{"formula": "TaFeRuZn", "sg": "No. 216", "xc": "DFT (r2SCAN)", "elastic stiffness C11 [GPa]": 263, "elastic stiffness C12 [GPa]": 159, "elastic stiffness C44 [GPa]": 107}
{"formula": "Y3Mg2Au3Cd", "sg": "No. 38", "xc": "DFT (r2SCAN)", "ε″ (interband, 3 eV)": 7.6, "ε″ (interband, 5 eV)": 6.8}